{"compound": "Ti5MnRu6", "space_group": "Immm", "method": "r²SCAN", "mean Bader charge on titanium atoms [e]": 1.45, "mean Bader charge on manganese atoms [e]": 0.61, "mean Bader charge on ruthenium atoms [e]": -1.31}
{"compound": "Zn5Ga3", "space_group": "Cmmm", "method": "r²SCAN", "mean Bader charge on zinc atoms [e]": 0.05, "mean Bader charge on gallium atoms [e]": -0.09}
{"compound": "BaW6O18", "space_group": "C2/m", "method": "r²SCAN+U", "mean Bader charge on barium atoms [e]": 1.68, "mean Bader charge on tungsten atoms [e]": 3.17, "mean Bader charge on oxygen atoms [e]": -1.15}
{"compound": "Rb3Ca2I2Cl5", "space_group": "I4/mmm", "method": "r²SCAN+rVV10", "mean Bader charge on rubidium atoms [e]": 0.87, "mean Bader charge on calcium atoms [e]": 1.57, "mean Bader charge on iodine atoms [e]": -0.80, "mean Bader charge on chlorine atoms [e]": -0.83}
{"compound": "Sr2PtSn6", "space_group": "Amm2", "method": "r²SCAN", "mean Bader charge on strontium atoms [e]": 1.39, "mean Bader charge on platinum atoms [e]": -1.39, "mean Bader charge on tin atoms [e]": -0.23}
{"compound": "Ni2TaAl", "space_group": "Fm-3m", "method": "r²SCAN", "mean Bader charge on nickel atoms [e]": -1.35, "mean Bader charge on tantalum atoms [e]": 1.14, "mean Bader charge on aluminum atoms [e]": 1.56}
{"compound": "CoW3(PO4)6", "space_group": "R3", "method": "r²SCAN+U", "mean Bader charge on cobalt atoms [e]": 1.57, "mean Bader charge on tungsten atoms [e]": 3.16, "mean Bader charge on phosphorus atoms [e]": 3.90, "mean Bader charge on oxygen atoms [e]": -1.44}
{"compound": "HgZnNiF6", "space_group": "P-31c", "method": "r²SCAN+U", "mean Bader charge on mercury atoms [e]": 1.39, "mean Bader charge on zinc atoms [e]": 1.52, "mean Bader charge on nickel atoms [e]": 1.49, "mean Bader charge on fluorine atoms [e]": -0.73}
{"compound": "Ag2In2GeSe6", "space_group": "Cc", "method": "r²SCAN+rVV10", "mean Bader charge on silver atoms [e]": 0.37, "mean Bader charge on indium atoms [e]": 1.14, "mean Bader charge on germanium atoms [e]": 1.05, "mean Bader charge on selenium atoms [e]": -0.68}
{"compound": "PdAgGa4", "space_group": "Fddd", "method": "r²SCAN", "mean Bader charge on palladium atoms [e]": -0.80, "mean Bader charge on silver atoms [e]": -0.52, "mean Bader charge on gallium atoms [e]": 0.33}
{"compound": "MgSe2O7", "space_group": "P-1", "method": "r²SCAN", "mean Bader charge on magnesium atoms [e]": 1.79, "mean Bader charge on selenium atoms [e]": 2.98, "mean Bader charge on oxygen atoms [e]": -1.11}
{"compound": "SrPd4Zn8", "space_group": "I4/mmm", "method": "r²SCAN", "mean Bader charge on strontium atoms [e]": 1.37, "mean Bader charge on palladium atoms [e]": -0.69, "mean Bader charge on zinc atoms [e]": 0.17}
{"compound": "Ba2LaSnSe5", "space_group": "Cmc21", "method": "r²SCAN+rVV10", "mean Bader charge on barium atoms [e]": 1.47, "mean Bader charge on lanthanum atoms [e]": 1.83, "mean Bader charge on tin atoms [e]": 1.01, "mean Bader charge on selenium atoms [e]": -1.16}
{"compound": "C10H4Br2N4S4", "space_group": "P2_1/c", "method": "r²SCAN+rVV10", "mean Bader charge on carbon atoms [e]": 0.16, "mean Bader charge on hydrogen atoms [e]": 0.10, "mean Bader charge on nitrogen atoms [e]": -1.51, "mean Bader charge on sulfur atoms [e]": 1.02, "mean Bader charge on bromine atoms [e]": -0.02}
{"compound": "Ba8Sb5Br", "space_group": "I-4", "method": "r²SCAN+rVV10", "mean Bader charge on barium atoms [e]": 1.27, "mean Bader charge on antimony atoms [e]": -1.86, "mean Bader charge on bromine atoms [e]": -0.89}
{"compound": "AcUN3", "space_group": "Pm-3m", "method": "r²SCAN", "mean Bader charge on actinium atoms [e]": 2.14, "mean Bader charge on uranium atoms [e]": 2.52, "mean Bader charge on nitrogen atoms [e]": -1.55}
{"compound": "NbRuRhPd", "space_group": "Pmmm", "method": "r²SCAN", "mean Bader charge on niobium atoms [e]": 1.44, "mean Bader charge on ruthenium atoms [e]": -0.36, "mean Bader charge on rhodium atoms [e]": -0.54, "mean Bader charge on palladium atoms [e]": -0.54}
{"compound": "YAg(SO4)2", "space_group": "R-3", "method": "r²SCAN", "mean Bader charge on silver atoms [e]": 0.81, "mean Bader charge on yttrium atoms [e]": 2.39, "mean Bader charge on sulfur atoms [e]": 4.08, "mean Bader charge on oxygen atoms [e]": -1.42}
{"compound": "Ag2Ga2TeSe3", "space_group": "C2", "method": "r²SCAN+rVV10", "mean Bader charge on silver atoms [e]": 0.29, "mean Bader charge on gallium atoms [e]": 0.99, "mean Bader charge on tellurium atoms [e]": -0.43, "mean Bader charge on selenium atoms [e]": -0.71}
{"compound": "ScAg2", "space_group": "I4/mmm", "method": "r²SCAN", "mean Bader charge on scandium atoms [e]": 1.59, "mean Bader charge on silver atoms [e]": -0.79}
{"compound": "La2ZrIr4Ga3", "space_group": "P-4m2", "method": "r²SCAN", "mean Bader charge on lanthanum atoms [e]": 1.62, "mean Bader charge on zirconium atoms [e]": 1.57, "mean Bader charge on iridium atoms [e]": -1.42, "mean Bader charge on gallium atoms [e]": 0.29}
{"compound": "Ca3V5O12", "space_group": "C2/c", "method": "r²SCAN+U", "mean Bader charge on calcium atoms [e]": 1.61, "mean Bader charge on vanadium atoms [e]": 2.05, "mean Bader charge on oxygen atoms [e]": -1.26}
{"compound": "Cs8Au4HCl3", "space_group": "R-3m", "method": "r²SCAN+rVV10", "mean Bader charge on cesium atoms [e]": 0.81, "mean Bader charge on gold atoms [e]": -0.78, "mean Bader charge on hydrogen atoms [e]": -0.77, "mean Bader charge on chlorine atoms [e]": -0.85}
{"compound": "Ag2Zn2Mo3O12", "space_group": "P1", "method": "r²SCAN", "mean Bader charge on silver atoms [e]": 0.74, "mean Bader charge on zinc atoms [e]": 1.47, "mean Bader charge on molybdenum atoms [e]": 2.72, "mean Bader charge on oxygen atoms [e]": -1.05}
{"compound": "Hf3PTe3", "space_group": "I4_132", "method": "r²SCAN", "mean Bader charge on hafnium atoms [e]": 1.69, "mean Bader charge on phosphorus atoms [e]": -2.06, "mean Bader charge on tellurium atoms [e]": -1.00}
{"compound": "Pd3Pt2Sn2", "space_group": "C2/m", "method": "r²SCAN", "mean Bader charge on palladium atoms [e]": -0.20, "mean Bader charge on platinum atoms [e]": -0.69, "mean Bader charge on tin atoms [e]": 1.00}
{"compound": "ScRh4Ge6", "space_group": "I-42m", "method": "r²SCAN", "mean Bader charge on scandium atoms [e]": 1.67, "mean Bader charge on rhodium atoms [e]": -0.75, "mean Bader charge on germanium atoms [e]": 0.22}
{"compound": "KTlGeSeS2", "space_group": "P-1", "method": "r²SCAN+rVV10", "mean Bader charge on potassium atoms [e]": 0.84, "mean Bader charge on thallium atoms [e]": 0.59, "mean Bader charge on germanium atoms [e]": 1.29, "mean Bader charge on selenium atoms [e]": -0.87, "mean Bader charge on sulfur atoms [e]": -0.92}
{"compound": "Cr3Co3B4", "space_group": "Amm2", "method": "r²SCAN", "mean Bader charge on chromium atoms [e]": 0.98, "mean Bader charge on cobalt atoms [e]": -0.05, "mean Bader charge on boron atoms [e]": -0.70}
{"compound": "TaPt12Al3", "space_group": "P4/mmm", "method": "r²SCAN", "mean Bader charge on tantalum atoms [e]": 1.88, "mean Bader charge on platinum atoms [e]": -0.69, "mean Bader charge on aluminum atoms [e]": 2.12}
{"compound": "SrZnSnF6", "space_group": "P312", "method": "r²SCAN", "mean Bader charge on strontium atoms [e]": 1.71, "mean Bader charge on zinc atoms [e]": 1.50, "mean Bader charge on tin atoms [e]": 1.68, "mean Bader charge on fluorine atoms [e]": -0.82}
{"compound": "VW4Mo", "space_group": "C2/m", "method": "r²SCAN", "mean Bader charge on vanadium atoms [e]": 0.82, "mean Bader charge on tungsten atoms [e]": -0.22, "mean Bader charge on molybdenum atoms [e]": 0.04}